First-principles data

At the PBEsol ΔSCF on r2SCAN+rVV10 geometries level, a surface Hf atom (bonded to 5 O and N, and to O of the adsorbate; 1.2 Å below the adsorbate-free surface's top heavy atom) beside intact adsorbed MeOH on aminated monoclinic HfO2(001), with 3.8 bridging NH2 and 3.8 bridging OH per nm² (coverage 0.95 per nm²) (remark: its lab check passed, but had no case like this; the surface is metastable, as it has a lower form; less sure for a transition metal in a compound) shows a Hf 4f7/2 relative binding energy (substrate line set to zero) of -0.13 eV.